Pt3TiTe8 (space group P-3m1), neutral titanium on the platinum site (Ti_Pt) (site 1 of 2), 36-atom supercell, elemental reference states; rVV10; formation energy: -0.17 eV
chalcopyrite SnCdP2, bismuth at the cadmium position (Bi_Cd), 1/8 substitution; PBEsol; computed gap between filled and empty levels: 0.000 eV
Au3Ag2Zn2 (space group C2/m); MACE-MPA-0 (machine-learned potential); formation energy: -0.12 eV/atom
chalcopyrite CuBSe2, cadmium at the copper position (Cd_Cu), 1/10 substitution; HSE06; computed widest gap near the Fermi level: 2.333 eV; computed gap between filled and empty levels: 0.000 eV